Simulation summary

formula  symmetry  method  average interband ε₂ between 800 and 2500 nm
MgPd5Au6 intermetallic  Cmmm  DFT (r2SCAN)  27
zirconium rhodium germanide (ZrRhGe)  P-62m  DFT (r2SCAN)  17
calcium thallium hydride (CaTlH)  P4/nmm  DFT (r2SCAN)  10
Rh2IrAl8 intermetallic  Cm  DFT (r2SCAN)  33
LaMg2Bi2 intermetallic  Cmcm  r2SCAN+rVV10  23
lanthanum palladium silicide (La3Pd5Si)  Imma  DFT (r2SCAN)  36
Y4SiS3  I4/mmm  DFT (r2SCAN)  6.3
hafnium tantalum boride (Hf3TaB4)  Pm  DFT (r2SCAN)  13
V4Al5 intermetallic  I4/mmm  DFT (r2SCAN)  26
Ca3Pt2Bi3  Cmcm  r2SCAN+rVV10  19
La6IrPt2Br3  C2/m  r2SCAN+rVV10  17
Nb2Ni2In intermetallic  P4/mbm  DFT (r2SCAN)  41